First-principles data

r²SCAN gives Mg at the Σ5 (310)[001] symmetric tilt grain boundary in fcc Al (substituting on the most compressed Al site, one solute atom per 1.01 nm²) (remark: this method missed its lab check) a segregation energy ΔE_seg from a bulk Al substitutional site (negative if bound) of 0.01 eV.